First-principles data

Ta₄Cu₃(101̄3) in P6/mmm, no. 191 was studied in DFT (r2SCAN), where its surface energy per unit area equals 2.48 J/m².
DyFe₂Al(0001) in P3̄m1, no. 164 was studied in DFT (r2SCAN), where its surface energy per unit area equals 1.73 J/m².